Computed values

With r²SCAN+rVV10, we obtain for AlMe3 adsorbed on hydroxylated α-Al2O3(0001), with 5.1 terminal OH and 5.1 bridging OH per nm² (coverage 0.73 per nm², intact) a surface deformation energy of 0.42 eV, an adsorbate strain energy (distortion/interaction analysis) of 0.33 eV, an interaction energy (E<sub>int</sub>) of the distorted fragments, adsorbate and surface of -2.22 eV and an adsorption energy contribution from nonlocal vdW correlation of -0.36 eV.
With r²SCAN+rVV10, we obtain for Zr(NEtMe)4 adsorbed on bare β-Ga2O3(010) (coverage 0.49 per nm², intact) (remark: partly dissociated, with a bond stretched by over 18%; the surface is metastable, as it has a lower form; a bond of the surface opens) a surface deformation energy of 2.81 eV, an adsorbate strain energy (distortion/interaction analysis) of 4.62 eV, an interaction energy (E<sub>int</sub>) of the distorted fragments, adsorbate and surface of -13.29 eV and an adsorption energy contribution from nonlocal vdW correlation of -1.27 eV.